Computed values

| crystal | system | functional | remark | result |
|---|---|---|---|---|
| *SiHOCH3 → *SiOCH3 + *H on TaSi2(10-12) (Si-terminated) | - | harmonic transition-state theory on r2SCAN+rVV10//rev-vdW-DF2 | the same calculation in rev-vdW-DF2 missed its lab check on barriers | base-10 logarithm of the per-site reverse rate constant in s⁻¹ at 300 °C and unit coverages 10.4 |
| 4H-silicon carbide | (V_Si + F_i) complex, 4H polytype, charge state -1, S = 1, hexagonal Si site, approximately Cs symmetry | DD-PBE0 on HSE06 geometries | such values missed their lab check; not corrected for spin contamination; values under 150 MHz may be the supercell's | electron spin dipole-dipole part of the fine-structure parameter D 1797 MHz; magnitude of the spin-spin contribution to the fine-structure parameter E 109 MHz |
| wurtzite-structure AlN with an overall cation-site In fraction of 16.7% and the dopants placed only in every other basal plane | Al40In8N48 periodic cell, no epitaxial constraint, relaxed lattice | hybrid DFT (HSE06) | this method missed its lab check | computed bandgap energy (counting any defect levels) 4.05 eV |
| CH3CH2CH3 adsorbed on Si-terminated ZrSi2(021) (axes c < a < b) | - | detailed balance with unit sticking on optB88-vdW//rev-vdW-DF2 | the same calculation in rev-vdW-DF2 missed its lab check on binding energies | desorption rate constant at 200 °C, log10(k/s⁻¹) 11.7; desorption rate constant at 300 °C, log10(k/s⁻¹) 12.2; desorption rate constant at 400 °C, log10(k/s⁻¹) 12.5 |